Within HSE06, C on N's site next to Li on Al's site in wurtzite AlN (space group P63mc) (remark: C_N–Li_Al can rearrange into a lower defect) is found to have an association energy (> 0 is attractive) for C_{N}⁰ + Li_{Al}⁻ -> (C_{N}-Li_{Al})⁻ of 1.18 eV, an association energy (> 0 is attractive) for C_{N}⁻ + Li_{Al}⁻ -> (C_{N}-Li_{Al})²⁻ of 0.58 eV and an association energy (> 0 is attractive) for C_{N}⁻ + Li_{Al}²⁻ -> (C_{N}-Li_{Al})³⁻ of -1.63 eV.
Within PBE0, N on O's site next to S on O's site in α-quartz SiO2 (space group P3221) (remark: the host may rearrange around N_O–S_O(+3); N_O–S_O(+3) may not be converged; S_O(+2) may not be converged; the host may rearrange around S_O(+2)) is found to have an association energy (> 0 is attractive) for N_{O}⁺ + S_{O}²⁺ -> (N_{O}-S_{O})³⁺ of 1.73 eV.
An oxygen–indium divacancy in IGZO (space group No. 10) (atomically ordered alloy) was studied in HSE06, where its association energy (> 0 is attractive) for V_{In}²⁻ + V_{O}²⁺ -> (V_{In}-V_{O})⁰ equals 2.25 eV and its association energy (> 0 is attractive) for V_{In}³⁻ + V_{O}²⁺ -> (V_{In}-V_{O})⁻ equals 2.62 eV.
Sc on Hf's site next to Y on Zr's site in HfZrO4 (space group Pc) (an ordered alloy) was studied in HSE06 (remark: the host may rearrange around Sc_Hf–Y_Zr(+2); the host may rearrange around Sc_Hf(+1); the host may rearrange around Y_Zr(+1)), where its association energy (> 0 is attractive) for Fermi level at the host's own trapped hole's level equals 0.91 eV.
Within HSE06, As on Si's site next to Sb on Si's site in zinc-blende SiGe (space group F-43m) (an ordered alloy) is found to have an association energy (> 0 is attractive) for p-type limit, EF = Ev of -0.29 eV, an association energy (> 0 is attractive) for EF = Ev + Eg/2 of -0.29 eV, an association energy (> 0 is attractive) for n-type limit, EF = Ec of -0.11 eV and an association energy (> 0 is attractive) for neutral pair from neutral constituents of -0.11 eV.
A defect pair of gallium at the zirconium position and gallium at the zirconium position in m-zirconia was studied in HSE06 (remark: the host may rearrange around Ga_Zr(+2)), where its association energy (> 0 is attractive) for Fermi level at the host's own trapped hole's level equals 0.82 eV.
Within PBE0, a defect pair of a vacancy on the oxygen sublattice and nitrogen at the oxygen position in cassiterite (tin dioxide) (remark: N_O–v_O(+6) may not be converged; the host may rearrange around N_O–v_O(+6); N_O(+4) may not be converged; the host may rearrange around N_O(+4)) is found to have an association energy (> 0 is attractive) for N_{O}⁴⁺ + V_{O}²⁺ -> (N_{O}-V_{O})⁶⁺ of -1.95 eV.
As on Ge's site next to a vacancy of Ge in rutile GeO2 (space group P42/mnm) was studied in HSE06 (remark: As_Ge–v_Ge can rearrange into a lower defect; v_Ge can rearrange into a lower defect), where its association energy (> 0 is attractive) for EF = Ev + Eg/2 equals 1.72 eV.
Within HSE06, a defect pair of a substitutional gallium atom and a substitutional gallium atom in diamond cubic silicon (space group No. 227) is found to have an association energy (> 0 is attractive) for Ga_{Si}⁻ + Ga_{Si}⁻ + 2 h⁺ -> (Ga_{Si}-Ga_{Si})⁰ of 0.84 eV, an association energy (> 0 is attractive) for Ga_{Si}⁻ + Ga_{Si}⁻ + h⁺ -> (Ga_{Si}-Ga_{Si})⁻ of 0.29 eV and an association energy (> 0 is attractive) for Ga_{Si}⁻ + Ga_{Si}⁻ -> (Ga_{Si}-Ga_{Si})²⁻ of -0.60 eV.
Within HSE06, C on O's site next to interstitial Li in monoclinic HfO2 (space group P21/c) (remark: the host may rearrange around C_O–Li_i(+7); C_O–Li_i(+7) may not be converged; the host may rearrange around C_O(+6); C_O(+6) may not be converged) is found to have an association energy (> 0 is attractive) for C_{O}⁶⁺ + Liᵢ⁺ -> (C_{O}-Liᵢ)⁷⁺ of -0.90 eV.
Ca on Y's site next to interstitial H in cubic Y2O3 (space group Ia-3) was studied in HSE06, where its association energy (> 0 is attractive) for Ca_{Y}⁰ + Hᵢ⁺ -> (Ca_{Y}-Hᵢ)⁺ equals 0.25 eV, its association energy (> 0 is attractive) for Ca_{Y}⁻ + Hᵢ⁺ -> (Ca_{Y}-Hᵢ)⁰ equals 0.47 eV and its association energy (> 0 is attractive) for Ca_{Y}⁻ + Hᵢ⁻ -> (Ca_{Y}-Hᵢ)²⁻ equals -0.29 eV.
Within HSE06, a vacancy of O next to interstitial H in anatase TiO2 (space group I41/amd) is found to have an association energy (> 0 is attractive) for V_{O}²⁺ + Hᵢ⁺ -> (V_{O}-Hᵢ)³⁺ of -0.16 eV.